First-principles data

Within r2SCAN+rVV10, PbTe₄Tl₂Zr [C2/c, no. 15] is found to have an E_form of -0.67 eV atom⁻¹.
Within r2SCAN, F₆IrLiNa [P-31c, no. 163] is found to have an E_form of -2.37 eV atom⁻¹.
LaNiPdSb2 [P4/nmm] was studied in r2SCAN, where its E_form equals -0.82 eV atom⁻¹.
Ag₂AsBPd₆ [R-3, no. 148] was studied in r2SCAN, where its E_form equals -0.21 eV atom⁻¹.